Computed values

At the r2SCAN level, an ultrathin sheet of WSSe (-1% biaxial strain in its plane) shows a min. optical phonon freq. at Γ (imag. as negative) of 204.6 1/cm.